r2SCAN+rVV10 gives the etch step (*O)(*Si)(*SiH)SiF + HF(g) + H2O(g) → (*O)(*SiH)SiF2 + *SiH + H2O(g) (HF breaking the Si-Si back bond, with H2O as the proton's relay; O inserted in one of its back bonds) on silicon (100) surface in the 2×1 reconstruction with one hydrogen atom at each end of every dimer (simulation cell of 1.18 nm²) (remark: the saddle covers only a later part of the step) a ZPE correction to the activation energy from the adsorbed state of -0.01 eV and a ZPE(TS) − ZPE(separated reactants) of 0.15 eV.
r2SCAN+rVV10 gives the etch step (*O)3SiF + FNO(g) → (*O)2SiF2 + *ONO (FNO breaking the Si-O back bond) on amorphous SiO2 with a surface OH density of 4.1 nm⁻² (central Si with r(Si–F) = 1.58 Å and r(Si–O) = 1.60, 1.61, 1.63 Å before reaction, scissile bond 1.60 Å, A_cell = 1.45 nm²) (remark: one patch of a glass that a learned potential made; one site of one small amorphous model; the reference surface relaxed to a lower form; the surface is metastable, as it has a lower form) a ZPE correction to the activation energy from the adsorbed state of 0.01 eV, a ZPE(TS) − ZPE(separated reactants) of 0.03 eV, a ΔZPE for reactant adsorption of 0.02 eV and a zero-point vibrational energy (ZPVE) contribution to the reaction energy from isolated reactants to product of 0.03 eV.